Computed values

rhombohedral S2TlY (R-3m)
functional: r²SCAN, of the electrons alone, at long wavelengths
refractive index: 2.548
birefringence: 0.119

monoclinic Ca2GaMgN3 (Cm)
functional: r²SCAN, of the electrons alone, at long wavelengths
refractive index: 2.380
birefringence: 0.216

orthorhombic Hf2KO6Sm (Pmn2_1)
functional: r²SCAN, of the electrons alone, at long wavelengths
refractive index: 2.054
birefringence: 0.023

HT-clinoenstatite magnesium metasilicate
functional: r²SCAN, of the electrons alone, at long wavelengths
refractive index: 1.636
birefringence: 0.009
lab value: MgSiO3 (clinoenstatite): refractive index = 1.654 (at 589 nm, single listed index); MgSiO3 (enstatite, Pbca): size of the birefringence = 0.01 (at 589 nm)

Ba3In2N4 (Pnna)
functional: r²SCAN, of the electrons alone, at long wavelengths
refractive index: 2.591
birefringence: 0.149

rhombohedral LiS2Y (R-3m)
functional: r²SCAN, of the electrons alone, at long wavelengths
refractive index: 2.301
birefringence: 0.193

cubic BaF6KLiZn (F-43m)
functional: r²SCAN, of the electrons alone, at long wavelengths
refractive index: 1.529
birefringence: 0.000

V4WO13 (Pm)
functional: r²SCAN, of the electrons alone, at long wavelengths
refractive index: 2.284
birefringence: 0.448

orthorhombic Hf2O6RaSr (Cmcm)
functional: PBEsol, of the electrons alone, at long wavelengths
refractive index: 2.162
birefringence: 0.014

rhombohedral CI2Y2 (R-3m)
functional: r²SCAN, of the electrons alone, at long wavelengths
refractive index: 2.779
birefringence: 0.605

cubic F4Li2Mg (Fd-3m)
functional: r²SCAN, of the electrons alone, at long wavelengths
refractive index: 1.395
birefringence: 0.000

rhombohedral Cl3LiRa (R-3c)
functional: r²SCAN, of the electrons alone, at long wavelengths
refractive index: 1.766
birefringence: 0.005

cubic CoH6NaSr (F-43m)
functional: r²SCAN, of the electrons alone, at long wavelengths
refractive index: 1.870
birefringence: 0.000

monoclinic Au2CuKS2 (P2/c)
functional: r²SCAN, of the electrons alone
refractive index: 2.409
birefringence: 0.598

orthorhombic Ho2O7ScTa (Imma)
functional: r²SCAN, of the electrons alone, at long wavelengths
refractive index: 2.105
birefringence: 0.039

trigonal As2CaO6 (P-31m)
functional: r²SCAN, of the electrons alone
refractive index: 1.830
birefringence: 0.171
lab value: refractive index = 1.635 (at 589 nm, greatest principal value)

tetragonal Ba2NaTe4Tl (I-42m)
functional: r²SCAN, of the electrons alone
refractive index: 2.857
birefringence: 0.013

cubic CaF3Li (Pm-3m)
functional: PBEsol, of the electrons alone, at long wavelengths
refractive index: 1.578
birefringence: 0.000

orthorhombic GaLi3O4Rb2 (Ibam)
functional: r²SCAN, of the electrons alone, at long wavelengths
refractive index: 1.701
birefringence: 0.001

triclinic Li2S3Zr (P-1)
functional: r²SCAN, of the electrons alone, at long wavelengths
refractive index: 2.673
birefringence: 0.382

tetragonal BiOI (P4/nmm)
functional: r²SCAN, of the electrons alone, at long wavelengths
refractive index: 2.566
birefringence: 0.513

monoclinic BaClN3 (P2_1/m)
functional: r²SCAN, of the electrons alone, at long wavelengths
refractive index: 1.754
birefringence: 0.326

tetragonal BaGaLaO4 (I4mm)
functional: r²SCAN, of the electrons alone, at long wavelengths
refractive index: 2.111
birefringence: 0.055

LiAl(CN2)2 (C2/m)
functional: r²SCAN, of the electrons alone, at long wavelengths
refractive index: 1.854
birefringence: 0.583